First-principles data

crystal & symmetry & method & density of states within about 0.2 eV of the Fermi energy [states/eV per atom] \\
\hline
TaAg$_8$ & I4/mmm & LDA & 0.618 \\